{"compound": "cubic Ba2ZrSnO6", "space_group": "Fm-3m, no. 225", "method": "MACE-MPA-0+D3(BJ) (machine-learned potential)", "formation energy from the elements [eV/atom]": -2.99}
{"compound": "monoclinic Al3PAsSb", "space_group": "Cm, no. 8", "method": "DFT-PBEsol", "formation energy from the elements [eV/atom]": -0.34}